Computed values

Crystal; Symmetry; Method; Result; measured
orthorhombic NiRb2As2; Cmcm; r2SCAN+rVV10; "density ρ 4.47 g/cm³; decomposition energy ΔE_d (compound minus competing phases) -27 meV atom⁻¹; atomization energy per atom 3.05 eV per atom"; -
monoclinic Si3P4; C2/m; r2SCAN meta-GGA; "density ρ 2.04 g/cm³; atomization energy per atom 4.06 eV per atom"; -
hexagonal GaMgTm; P-62m; r2SCAN meta-GGA; "density ρ 6.75 g/cm³; decomposition energy ΔE_d (compound minus competing phases) -37 meV atom⁻¹; DOS at E_F 0.11 per eV per atom"; -
rhombohedral Gd2O3; R-3c; r2SCAN meta-GGA; "density ρ 7.87 g/cm³; decomposition energy ΔE_d (compound minus competing phases) 49 meV atom⁻¹; atomization energy per atom 6.99 eV per atom"; Gd2O3 (body-centred cubic, Ia-3): density 7.407 g/cm³ (288 K)
GaHf3N2; P63/mmc; r2SCAN+rVV10; "density ρ 12.54 g/cm³; decomposition energy ΔE_d (compound minus competing phases) 54 meV atom⁻¹; atomization energy per atom 6.94 eV per atom; DOS at E_F 0.36 per eV per atom"; -
MgIn2SnP4; I-42m; r2SCAN+rVV10; "density ρ 4.10 g/cm³; decomposition energy ΔE_d (compound minus competing phases) 0 meV atom⁻¹; atomization energy per atom 3.47 eV per atom"; -
orthorhombic Ti4LaSr3N8; Cmm2; r2SCAN meta-GGA; "density ρ 5.11 g/cm³; atomization energy per atom 5.76 eV per atom; DOS at E_F 0.247 per eV per atom"; -
tetragonal NiTc3; I4/mmm; r2SCAN meta-GGA; "density ρ 11.00 g/cm³; decomposition energy ΔE_d (compound minus competing phases) 138 meV atom⁻¹; atomization energy per atom 5.84 eV per atom; DOS at E_F 0.84 per eV per atom"; -
Ti3InN; Pm-3m; DFT (PBEsol); "density ρ 6.33 g/cm³; decomposition energy ΔE_d (compound minus competing phases) 14 meV atom⁻¹; DOS at E_F 0.92 per eV per atom"; density 6.15 g/cm³ (cubic, X-ray density)
tetragonal Os4ScB4; I4_1/acd; DFT (PBEsol); "density ρ 13.85 g/cm³; decomposition energy ΔE_d (compound minus competing phases) 141 meV atom⁻¹; DOS at E_F 0.58 per eV per atom"; -
cubic IrMgBa2O6; Fm-3m; r2SCAN meta-GGA; "density ρ 7.39 g/cm³; decomposition energy ΔE_d (compound minus competing phases) -65 meV atom⁻¹; atomization energy per atom 5.31 eV per atom"; -
tetragonal Ag4Li; I4/mmm; r2SCAN meta-GGA; "density ρ 8.70 g/cm³; decomposition energy ΔE_d (compound minus competing phases) 35 meV atom⁻¹; atomization energy per atom 2.67 eV per atom; DOS at E_F 0.28 per eV per atom"; -
cubic Ga4Mg7Ba2Rb2F24; Fd-3m; r2SCAN meta-GGA; "density ρ 4.22 g/cm³; decomposition energy ΔE_d (compound minus competing phases) 112 meV atom⁻¹; atomization energy per atom 4.61 eV per atom"; -
hexagonal PtGd3P3; P6_3/mmc; r2SCAN meta-GGA; "density ρ 8.22 g/cm³; decomposition energy ΔE_d (compound minus competing phases) 11 meV atom⁻¹; atomization energy per atom 5.63 eV per atom; DOS at E_F 0.18 per eV per atom"; -
triclinic Ga3N2O2F11; P-1; r2SCAN+rVV10; "density ρ 3.58 g/cm³; decomposition energy ΔE_d (compound minus competing phases) 2 meV atom⁻¹; atomization energy per atom 4.03 eV per atom"; -
hexagonal In2CoZr3Sc3; P-62m; DFT (PBEsol); "density ρ 6.14 g/cm³; decomposition energy ΔE_d (compound minus competing phases) 18 meV atom⁻¹; DOS at E_F 1.14 per eV per atom"; -